Compound; Case; Method; Remark; Result
cubic LiZn(110) on top of orthorhombic Y3GaO6(110); -; r2SCAN+rVV10; this method failed a lab check: work of separation; interface separation energy 1.19 J/m^2
tetragonal SnO(001)/rhombohedral CaGa2As2(10-14); -; r2SCAN+rVV10 with HSE06 band edges; -; "VBM of the film relative to the substrate -0.94 eV; CBM of the film relative to the substrate -1.10 eV"
ErH2 on AlGaN2(000-1); -; r2SCAN meta-GGA; -; interface energy per unit area 0.59 J/m^2
Se impurity on the Si site at the interface between C54-phase TiSi2(311) and Si(111); 1.3×10¹⁴ per cm²; HSE06 hybrid DFT; "the contact is strongly strained; an idealized interface; the same calculation in r2SCAN failed its lab check"; "E_seg (from bulk Si) -2.16 eV; ΔE_seg from C54-TiSi2 -0.62 eV; solution energy difference of the dopant, C54-TiSi2 minus Si -1.54 eV"
tetragonal AlInP2(100) [zincblende (110)] on top of trigonal Sm2O2S(0001); -; r2SCAN+rVV10; -; "interface separation energy 1.00 J/m^2; shortest nearest-neighbour distance across the interface 1.77 Å; dipole-induced potential shift at the interface 1.90 eV"
Cmcm NbB(111) on Cmcm Ta3N5(001); -; r2SCAN+rVV10 with HSE06 band edges; this method failed a lab check: a barrier's change between two metals on one substrate; "Schottky barrier height for electrons 0.16 eV; Schottky barrier height for holes 2.07 eV"
tetragonal FePt(001) on top of GdFeO3-type SrRuO3(010); -; r2SCAN+rVV10; -; "interface separation energy 4.63 J/m^2; shortest nearest-neighbour distance across the interface 1.88 Å; contact potential difference Φ(film) − Φ(substrate) -0.31 eV"
amorphous Al0.6Si0.4O1.7 on SiGe; -; r2SCAN meta-GGA; "a learned potential made the glass; this method failed its lab check"; "density ρ of the insulating film 2.423 g/cc; insulator's high-frequency relative permittivity ε∞ 2.313"
tetragonal Ti5Te4(100)/cubic GaSb(110); -; r2SCAN+rVV10 with HSE06 band edges; this method failed a lab check: a barrier's change between two metals on one substrate; "Schottky barrier height for electrons 0.54 eV; Schottky barrier height for holes 0.07 eV"
hexagonal Ti(0001) on top of monoclinic ScAl3N4(010) [wurtzite (11-20)]; -; r2SCAN+rVV10; -; "shortest nearest-neighbour distance across the interface 1.97 Å; dipole-induced potential shift at the interface 1.89 eV"
NbNi3–BP(001) interface; -; r2SCAN with HSE06 band edges; this method failed its lab check; "Schottky barrier height for electrons 1.19 eV; Schottky barrier height for holes 0.76 eV"
a-Al0.6Si0.4O1.7/Si stack; -; r2SCAN with hybrid band edges, after melting in r2SCAN; this method failed its lab check; "electron barrier height 2.005 eV; hole barrier height 5.02 eV"
orthorhombic ScSi(010) on top of monoclinic ZnAs2(100); -; r2SCAN+rVV10; -; "shortest nearest-neighbour distance across the interface 2.26 Å; dipole-induced potential shift at the interface -1.70 eV"
Ge in place of Al or Ga at the interface of Al0.25Ga0.75As on GaAs(001); 1.56×10¹⁴ per cm²; r2SCAN meta-GGA; -; "interfacial segregation energy relative to bulk GaAs -0.02 eV; interfacial segregation energy relative to bulk Al0.25Ga0.75As -0.01 eV; solute energy within Al0.25Ga0.75As referenced to that within GaAs -0.02 eV"
I41/amd TiO2(101) on F-43m ZnS(110); -; r2SCAN+rVV10; -; "interface separation energy 0.97 J/m^2; shortest nearest-neighbour distance across the interface 2.01 Å; dipole-induced potential shift at the interface -0.28 eV"
orthorhombic PdF4(110) on top of rhombohedral CrBr3(0001); -; r2SCAN+rVV10; -; "interface separation energy 0.28 J/m^2; shortest nearest-neighbour distance across the interface 2.84 Å; dipole-induced potential shift at the interface 2.23 eV"
tetragonal TmOI(001) on top of tetragonal InGaP2(100) [zincblende (110)]; -; r2SCAN+rVV10; -; "interface separation energy 0.26 J/m^2; shortest nearest-neighbour distance across the interface 3.62 Å; dipole-induced potential shift at the interface -0.41 eV"
ZnS0.1875Se0.5Te0.3125/Zn0.625Cd0.375S0.375Se0.625 interface grown on GaAs(001); -; HSE06+SOC; -; "CBM of the second layer relative to the first layer -0.450 eV; VBM of the first layer relative to the second layer 0.584 eV; calculated energy gap of the first layer 1.955 eV; calculated energy gap of the second layer 2.089 eV"
Pna21 MgSiN2(120) on R3m Ga3PO7(11-20); -; r2SCAN+rVV10; -; shortest nearest-neighbour distance across the interface 1.70 Å
C in place of As at the interface of Pd(001) on GaAs(001); 1.56×10¹⁴ per cm²; r2SCAN meta-GGA; "the reference site may not be converged; an idealized interface; this method failed its lab check on Si and Ge"; interfacial segregation energy relative to bulk GaAs -0.73 eV
Pt2Ga3–β-Ga2O3(001) interface; -; r2SCAN with HSE06 band edges; this method failed its lab check; "Schottky barrier height for electrons 1.22 eV; Schottky barrier height for holes 2.97 eV"
Hf2Ga on 6H-SiC(0001); -; r2SCAN with HSE06 band edges; this method failed its lab check; "Schottky barrier height for electrons 0.74 eV; Schottky barrier height for holes 2.17 eV"
β-Al1.25In0.5Ga0.25O3/β-Al0.5In0.25Ga1.25O3 on β-Ga2O3(−201); -; a dielectric-dependent hybrid+SOC; this method failed a lab check: barrier for holes; VBM of the first layer relative to the second layer -0.037 eV
CaF2(110)/RuAl(110) interface; -; r2SCAN+rVV10 with HSE06 band edges; -; Schottky barrier height for electrons 3.60 eV